First-principles data

compound; method; remark; standard potential E° vs. SHE [V]
reduction [WOF5(OH)]²⁻ + e⁻ = [WOF5(OH)]³⁻ in aqueous solution; r2SCAN-D4/SMD//B3LYP-D4 with no outer waters and a literature proton hydration energy; "the same calculation in ωB97M-V/SMD missed its lab check; the method's mean absolute error on like measurements is 0.26 V"; -2.32
reduction [WOCl(OH)3(H2O)]⁻ + H⁺ + e⁻ = [WCl(OH)4(H2O)]⁻ in aqueous solution; ωB97M-V/SMD//B3LYP-D4 with 12 explicit outer waters; the method's mean absolute error on like measurements is 0.19 V; -0.69
the aqueous half-reaction [VOF(H2O)4]⁺ + e⁻ ⇌ [VF(OH)2(H2O)3]; ωB97M-V/SMD//B3LYP-D4 with no outer waters and a literature proton hydration energy; "this method missed its lab check; the method's mean absolute error on like measurements is 0.49 V"; 0.36
reduction [VF5(OH)]⁻ + H⁺ + e⁻ = [VF5(H2O)]⁻ in aqueous solution; ωB97M-V/C-PCM//B3LYP-D4 with no outer waters; the same calculation in ωB97M-V/SMD missed its lab check; 2.08